Q: What does r2SCAN+rVV10 give for a-In2O3-Ga2O3-ZnO (24.5 mol% Ga2O3 and 18.2 mol% ZnO, balance In2O3) (remark: a learned potential made the glass)?
A: The mass density is 6.421 g/cc, the Young's modulus E is 109 GPa, the avg. CN of cations is 5.19, the avg. bond length is 2.084 Å and the formation energy relative to the pure elements is -1.83 eV per atom.